InB3Sb2As2 in Amm2, orthorhombic was studied in HSE (remark: without LO-TO splitting), where its highest optical phonon frequency at Γ equals 626 1/cm.